DFT results

chalcopyrite-type ZnSnSb2, Sn 3d level, reference: white tin, in space group 141
functional: r²SCAN
binding energy from the valence band top: 485.65 eV
binding energy shift: 0.75 eV
initial state part of the shift: 0.35 eV
screening part of the shift: 0.40 eV

Zn2Mo3O8 in P63mc, Zn 2p3/2 level
functional: HSE06
binding energy from the valence band top: 1017.16 eV

C14H18Ag2I4N2 in P-1, I 3d5/2 level
functional: HSE06
binding energy from the valence band top: 614.76 eV

Ag2SiS3 in P21/c, Si 2p3/2 level
functional: HSE06
binding energy from the valence band top: 100.27 eV